Computed values

Crystal & Symmetry & Case & Functional & Remark & Result \\
\hline
amorphous In-Zn-O with In:Zn = 1:3 & - & O atom (bonded to 1 In and 3 Zn at 1.96 to 2.41 Å), quenched sample no. 6, free of defects & HSE06 on r²SCAN geometries & such values missed their lab check; a learned potential made the glass & ¹⁷O C_Q -4.07 MHz \\
bilayer of GaSe-type Ga2SeTe (Se-Ga-Ga-Te from the bottom) on SnSe2 in AbC BccB stacking & - & site letters run upward, cations lowercase and anions uppercase, layers constrained to equal in-plane lattice constants & rev-vdW-DF2 & not checked against measurements; rough, as the gap is nearly or fully closed & electrostatic potential jump from the vacuum below to the vacuum above 528.1 mV; in-plane rigid-layer mode frequency 13.2 cm⁻¹; rigid-layer breathing mode frequency 25.2 cm⁻¹ \\
SiO$_{2}$/GaN(1$\bar{1}$00) & - & O atom (bonded to 1 Si at 1.60 Å and 1 Ga at 1.83 Å with an angle of 126°; 5.1 Å from the defect's centre; 0.9 Å into the amorphous SiO2 from the interface) at an N vacancy (charge -1; 3.4 Å into the GaN from the interface) in a stack & r²SCAN ΔSCF on HSE06 geometries & atoms' shifts narrowly missed their lab check; one small model of the interface & O 1s binding energy shift relative to the average inside the defect-free amorphous SiO$_{2}$ -1.73 eV \\
cubic gallium antimonide (GaSb) & F$\bar{4}$3m & substitutional C on the Sb site at the Ga-core 30° Shockley partial, Burgers vector 1/6⟨112⟩, line along ⟨110⟩, glide plane (111), core structure: glide set, with its core atoms paired along the line, one defect per 17.3 Å of line & HSE06 on r²SCAN geometries & the same calculation in r2SCAN missed its lab check in Si; includes the potential of a charged line, which depends on the cell; an electronic state is unsure & binding energy to the dislocation (positive = attractive) at a Fermi level 0.1 eV above the VBM 0.30 eV; binding energy to the dislocation (positive = attractive) at a Fermi level 0.69 eV above the VBM 0.30 eV \\
adsorbate-free Ta (110) facet & - & C atom (in C2H4; bonded to H and C, and to 3 Ta of the surface) of reacted GaEt3 (split into C2H5Ga (on Ta), C2H5 (on Ta), C2H4 (on Ta) and H (on Ta)), 0.81 nm⁻² coverage & r²SCAN+rVV10 & other products may be lower & bond distance R(C–H) 1.16 Å; bond length d(C-C) 1.51 Å; shortest C–Ta_surf bond distance 2.19 Å; longest C–Ta bond length to the surface 2.34 Å; height along the surface normal, measured from the adsorbate-free slab's topmost heavy atom 1.5 Å \\
Bi at the Σ13 (431) symmetric tilt grain boundary about [$\bar{1}$11] in fcc Cu & - & one segregated atom for every 0.98 nm² of boundary & RPBE & the same calculation in r2SCAN missed its lab check & min E$_{seg}$ vs. substitutional solute in bulk Cu (E$_{seg}$ < 0: segregation favored) -1.27 eV \\
bare RuO2(110) & - & ordered monolayer of the phosphonic acid C8H19O3P (R-PO(OH)2 → RPO3H* + H*, R = octyl, H* on a surface anion), 3.4 molecules per nm², 2 per cell & rev-vdW-DF2 & r2SCAN+rVV10's magnetism here may be an artefact; without spin, though the layer may be magnetic & N$_{gauche}$ in the tails 0 per cell; mean number of surface anchoring bonds 1.5 per molecule; average O–Ru bond length (molecule–surface) 2.07 Å \\
I elimination from adsorbed SiH$_{2}$I$_{2}$ to adsorbed SiH$_{2}$I on Si-terminated IrSi(011) (lattice axes b < a < c) carrying 5.1 F/nm² & - & lateral cell area: 1.57 nm² & RPBE//rev-vdW-DF2 & a bond is so stretched that an adsorbate may be little more than its pieces; an adsorbed state may be short-lived & reverse activation barrier from the separately adsorbed products 2.37 eV \\